| Compound | Symmetry | Theory | Remark | Result |
|---|---|---|---|---|
| monoclinic AgCuBa$_2$O$_3$ | Cm | DFT (r2SCAN) | - | theoretical bandgap energy 1.89 eV |
| orthorhombic ZnBeTeSe | Pmc2$_1$ | MN12-L | - | electron band mass 0.31 m0 |
| VNi2Al | Fm-3m | RPA@PBEsol | doubtful: it includes the strain energy of another functional's geometry | enthalpy of formation -0.37 eV/atom |
| rhombohedral ThSrI$_6$ | R$\bar{3}$ | hybrid DFT (HSE06) | - | theoretical minimum direct band gap 4.230 eV |
| YCu2Ga2 | I4/mmm | hybrid DFT (HSE06) | - | lowest optical phonon frequency at Γ (imaginary shown as negative) 95.40 cm-1 |
| orthorhombic CdBe$_3$Se$_2$Te$_2$ | Fmm2 | DFT (r2SCAN) | - | static dielectric constant 9.3 |
| monoclinic ordered Nb$_{0.4}$Ta$_{0.6}$ | C2/m | HISS | without LO-TO splitting | highest phonon wavenumber at q = 0 (without LO–TO splitting) 188 cm-1 |
| hexagonal Cu$_2$SrSi | P6$_3$/mmc | DFT (PBEsol) | - | lowest optical phonon frequency at Γ (imaginary shown as negative) 52.12 cm-1; phonon-induced electrical resistivity parallel to the basal plane at 300 K 11.37 μΩ-cm; phonon contribution to the c-axis resistivity at 300 K 34.22 μΩ-cm; λ 0.328; electronic mean free path ℓ at 300 K 10.62 nm |